Simulation summary

Q: What does r2SCAN and r2SCAN+rVV10 give for HgBeTe2 (Cm, monoclinic) (remark: signs depend on the cell's orientation)?
A: The ions' part of the Pockels coefficient (r42) is 5.50 pm/V, the ions' part of the Pockels coefficient (r11) is -2.64 pm/V, the ions' part of the Pockels coefficient (r31) is 1.74 pm/V, the ions' part of the Pockels coefficient (r62) is 1.56 pm/V, the ions' part of the Pockels coefficient (r23) is 0.14 pm/V and the ions' part of the Pockels coefficient (r21) is 1.16 pm/V.

Task: estimate the r2SCAN result for KCa(CO3)F (P-6m2, hexagonal) (remark: signs depend on the cell's orientation).
Answer: ions' part of the Pockels coefficient (r22) -2.50 pm/V

Q: What does r2SCAN give for Y2ScInS6 (R3, rhombohedral) (remark: signs depend on the cell's orientation)?
A: The ions' part of the Pockels coefficient (r33) is 2.13 pm/V, the ions' part of the Pockels coefficient (r22) is -0.52 pm/V, the ions' part of the Pockels coefficient (r11) is -0.57 pm/V, the ions' part of the Pockels coefficient (r13) is -0.10 pm/V, the ions' part of the Pockels coefficient (r41) is -0.31 pm/V and the ions' part of the Pockels coefficient (r51) is 0.22 pm/V.

Q: What does r2SCAN give for ScInS2 (R3m) (remark: signs depend on the cell's orientation)?
A: The ions' part of the Pockels coefficient (r33) is 22.7 pm/V, the ions' part of the Pockels coefficient (r13) is 7.42 pm/V, the ions' part of the Pockels coefficient (r22) is -4.90 pm/V and the ions' part of the Pockels coefficient (r51) is -1.68 pm/V.

Q: What does r2SCAN and r2SCAN+rVV10 give for ordered Cd0.5Zn0.5Te0.5Se0.5 (R3m, rhombohedral) (remark: signs depend on the cell's orientation)?
A: The ions' part of the Pockels coefficient (r33) is 0.32 pm/V, the ions' part of the Pockels coefficient (r22) is -0.33 pm/V, the ions' part of the Pockels coefficient (r51) is -0.28 pm/V and the ions' part of the Pockels coefficient (r13) is -0.19 pm/V.

Task: estimate the r2SCAN result for Sr2(NO3)(OH)3 (P-62m, hexagonal) (remark: signs depend on the cell's orientation).
Answer: ions' part of the Pockels coefficient (r11) -0.17 pm/V

Q: What does r2SCAN give for BeCN2 (I-4m2, tetragonal) (remark: signs depend on the cell's orientation)?
A: The ions' part of the Pockels coefficient (r13) is -0.13 pm/V and the ions' part of the Pockels coefficient (r51) is -0.62 pm/V.

Q: What does r2SCAN and r2SCAN+rVV10 give for BaAg2GeSeS3 (P1, triclinic) (remark: signs depend on the cell's orientation)?
A: The ions' part of the Pockels coefficient (r43) is -2.68 pm/V, the ions' part of the Pockels coefficient (r53) is -2.51 pm/V, the ions' part of the Pockels coefficient (r11) is 1.36 pm/V, the ions' part of the Pockels coefficient (r22) is 1.21 pm/V, the ions' part of the Pockels coefficient (r62) is -1.24 pm/V and the ions' part of the Pockels coefficient (r21) is -1.12 pm/V.

Task: estimate the r2SCAN and r2SCAN+rVV10 result for MgGa2Te3Se (P1) (remark: signs depend on the cell's orientation).
Answer: ions' part of the Pockels coefficient (r41) 0.46 pm/V, ions' part of the Pockels coefficient (r52) 0.52 pm/V, ions' part of the Pockels coefficient (r63) -0.03 pm/V, ions' part of the Pockels coefficient (r23) 0.27 pm/V, ions' part of the Pockels coefficient (r51) -0.36 pm/V and ions' part of the Pockels coefficient (r13) -0.12 pm/V

Task: estimate the r2SCAN result for Na6ZnS4 (P63mc, hexagonal) (remark: signs depend on the cell's orientation).
Answer: ions' part of the Pockels coefficient (r33) -1.53 pm/V, ions' part of the Pockels coefficient (r13) 0.56 pm/V and ions' part of the Pockels coefficient (r51) 0.24 pm/V

Q: What does r2SCAN and r2SCAN+rVV10 give for CH3NH3AsO2·H2O (P21, monoclinic) (remark: signs depend on the cell's orientation)?
A: The ions' part of the Pockels coefficient (r22) is -0.62 pm/V, the ions' part of the Pockels coefficient (r63) is -0.31 pm/V, the ions' part of the Pockels coefficient (r43) is 0.42 pm/V, the ions' part of the Pockels coefficient (r32) is 0.40 pm/V, the ions' part of the Pockels coefficient (r52) is -0.11 pm/V and the ions' part of the Pockels coefficient (r12) is 0.18 pm/V.

Q: What does r2SCAN give for Sr4O(SeO3)Se2 (Pm) (remark: signs depend on the cell's orientation)?
A: The ions' part of the Pockels coefficient (r42) is -1.27 pm/V, the ions' part of the Pockels coefficient (r11) is -1.83 pm/V, the ions' part of the Pockels coefficient (r23) is 0.00 pm/V, the ions' part of the Pockels coefficient (r13) is 0.46 pm/V, the ions' part of the Pockels coefficient (r33) is 0.25 pm/V and the ions' part of the Pockels coefficient (r51) is -0.50 pm/V.

Task: estimate the r2SCAN result for Bi6HfO8(PO4)2 (C2, monoclinic) (remark: signs depend on the cell's orientation).
Answer: ions' part of the Pockels coefficient (r43) 3.53 pm/V, ions' part of the Pockels coefficient (r32) 2.76 pm/V, ions' part of the Pockels coefficient (r61) 1.73 pm/V, ions' part of the Pockels coefficient (r22) 1.20 pm/V, ions' part of the Pockels coefficient (r52) -0.59 pm/V and ions' part of the Pockels coefficient (r41) 0.39 pm/V

Q: What does r2SCAN and r2SCAN+rVV10 give for Al3AsSe3 (Cm) (remark: signs depend on the cell's orientation)?
A: The ions' part of the Pockels coefficient (r42) is 0.39 pm/V, the ions' part of the Pockels coefficient (r11) is 0.55 pm/V, the ions' part of the Pockels coefficient (r23) is -0.21 pm/V, the ions' part of the Pockels coefficient (r31) is 0.03 pm/V, the ions' part of the Pockels coefficient (r53) is -0.10 pm/V and the ions' part of the Pockels coefficient (r51) is 0.07 pm/V.

Q: What does r2SCAN and r2SCAN+rVV10 give for ordered AgGaTe0.5Se1.5 (C2, monoclinic) (remark: signs depend on the cell's orientation)?
A: The ions' part of the Pockels coefficient (r32) is -0.71 pm/V, the ions' part of the Pockels coefficient (r43) is -0.57 pm/V, the ions' part of the Pockels coefficient (r63) is -0.51 pm/V, the ions' part of the Pockels coefficient (r52) is -0.43 pm/V, the ions' part of the Pockels coefficient (r41) is -0.21 pm/V and the ions' part of the Pockels coefficient (r12) is 0.80 pm/V.

Task: estimate the r2SCAN result for CaSc2TiO6 (R3, rhombohedral) (remark: signs depend on the cell's orientation).
Answer: ions' part of the Pockels coefficient (r11) -2.81 pm/V, ions' part of the Pockels coefficient (r33) -2.59 pm/V, ions' part of the Pockels coefficient (r51) -2.22 pm/V, ions' part of the Pockels coefficient (r13) -1.56 pm/V, ions' part of the Pockels coefficient (r22) 0.27 pm/V and ions' part of the Pockels coefficient (r41) -0.32 pm/V

Q: What does r2SCAN and r2SCAN+rVV10 give for CaAu2F12 (C2, monoclinic) (remark: signs depend on the cell's orientation)?
A: The ions' part of the Pockels coefficient (r61) is -0.59 pm/V, the ions' part of the Pockels coefficient (r32) is -0.57 pm/V, the ions' part of the Pockels coefficient (r43) is -0.39 pm/V, the ions' part of the Pockels coefficient (r52) is -0.33 pm/V, the ions' part of the Pockels coefficient (r22) is 0.17 pm/V and the ions' part of the Pockels coefficient (r12) is -0.17 pm/V.

Task: estimate the r2SCAN result for La2GeWO8 (I-4, tetragonal) (remark: signs depend on the cell's orientation).
Answer: ions' part of the Pockels coefficient (r63) -3.38 pm/V, ions' part of the Pockels coefficient (r41) -3.06 pm/V, ions' part of the Pockels coefficient (r13) -1.38 pm/V and ions' part of the Pockels coefficient (r51) -0.56 pm/V

Task: estimate the r2SCAN result for Ag3PSe4 (Pmn21) (remark: signs depend on the cell's orientation).
Answer: ions' part of the Pockels coefficient (r33) 2.88 pm/V, ions' part of the Pockels coefficient (r23) -1.72 pm/V, ions' part of the Pockels coefficient (r13) -1.42 pm/V, ions' part of the Pockels coefficient (r51) -1.04 pm/V and ions' part of the Pockels coefficient (r42) -0.26 pm/V

Q: What does r2SCAN and r2SCAN+rVV10 give for r-BN (R3m, rhombohedral) (remark: signs depend on the cell's orientation)?
A: The ions' part of the Pockels coefficient (r22) is -1.25 pm/V, the ions' part of the Pockels coefficient (r33) is -0.35 pm/V, the ions' part of the Pockels coefficient (r51) is 0.12 pm/V and the ions' part of the Pockels coefficient (r13) is 0.06 pm/V.

Q: What does r2SCAN give for ScAlN2 (Pmc21) (remark: signs depend on the cell's orientation)?
A: The ions' part of the Pockels coefficient (r23) is -1.25 pm/V, the ions' part of the Pockels coefficient (r13) is -1.12 pm/V, the ions' part of the Pockels coefficient (r51) is -0.13 pm/V, the ions' part of the Pockels coefficient (r42) is -0.07 pm/V and the ions' part of the Pockels coefficient (r33) is -0.76 pm/V.

Task: estimate the r2SCAN result for CaTi2O2(PO4)2 (Fdd2) (remark: signs depend on the cell's orientation).
Answer: ions' part of the Pockels coefficient (r33) -14.7 pm/V, ions' part of the Pockels coefficient (r51) -12.6 pm/V, ions' part of the Pockels coefficient (r13) -7.24 pm/V, ions' part of the Pockels coefficient (r23) -2.31 pm/V and ions' part of the Pockels coefficient (r42) 0.20 pm/V

Task: estimate the r2SCAN result for SrGaPO (P63mc, hexagonal) (remark: signs depend on the cell's orientation).
Answer: ions' part of the Pockels coefficient (r33) 1.01 pm/V, ions' part of the Pockels coefficient (r51) 0.58 pm/V and ions' part of the Pockels coefficient (r13) 0.61 pm/V

Q: What does r2SCAN give for Sr2Ag2TeSeF2 (P4mm, tetragonal) (remark: signs depend on the cell's orientation)?
A: The ions' part of the Pockels coefficient (r13) is -0.44 pm/V, the ions' part of the Pockels coefficient (r33) is 0.76 pm/V and the ions' part of the Pockels coefficient (r51) is 0.41 pm/V.